First-principles data

At the r2SCAN+rVV10 level, KNiPS4 (space group P42/mnm) shows an avg. Bader vol. (K) of 21.7 Å^3, an avg. Bader vol. (Ni) of 15.9 Å^3, an avg. Bader vol. (P) of 10.4 Å^3 and an avg. Bader vol. (S) of 31.9 Å^3.
According to r2SCAN, Ba2Ir2Sn (space group C2/c) has a real part of the dielectric constant at a wavelength of 633 nm of 6.5 and an imaginary part of the dielectric function at 633 nm of 20.
According to r2SCAN, Pt3CuSn (space group C2/c, no. 15) has a Fermi-level DOS projected onto Pt 5d orbitals (per eV per Pt atom) of 0.36, a Fermi-level DOS projected onto Cu 3d orbitals (per eV per Cu atom) of 0.18, a Fermi-level DOS projected onto Sn 5s orbitals (per eV per Sn atom) of 0.068 and a Fermi-level DOS projected onto Sn 5p orbitals (per eV per Sn atom) of 0.27.
At the r2SCAN+U+rVV10 level, CoGa2Cl8 (space group C2/c, no. 15) shows a ΔH_f of -1.24 eV per atom.
At the r2SCAN level, the 99Ru nuclear gamma resonance (NGR) spectrum of DyRuAsO (space group P4/nmm, no. 129) shows a Ru isomer shift δ (vs. Ru metal) of -0.47 mm/s, a quadrupolar coupling constant at the Ru nucleus of 0.38 mm/s, a Ru-site V_zz of 4.90 ×10²¹ V/m² and an electric field gradient asymmetry η at the ruthenium nucleus of 0.00.
At the r2SCAN+rVV10 shifted to the HSE06 gap level, K2LiP (space group Cmcm, no. 63) shows a refractive index along the a axis at 589 nm of 2.84, a b-axis refractive index at 589 nm of 2.85 and a refractive index along the c axis at 589 nm of 2.85.
At the r2SCAN level, MgIn2Ga6 (space group P6/mmm) shows a modulus of the indium nuclear quadrupole coupling e²Qq/h of 26.9 MHz, a highest In NQR frequency of 4.48 MHz, a Ga-site V_zz of 9.50 ×10²¹ V/m², an electric field gradient asymmetry η at the gallium nucleus of 0.17, a modulus of the gallium nuclear quadrupole coupling e²Qq/h of 39.3 MHz and a highest Ga NQR frequency of 19.7 MHz.
At the r2SCAN+U level, Li3V2O2(PO4)2 (space group P-1, no. 2) shows a net spin moment of 0.18 Bohr magnetons per atom.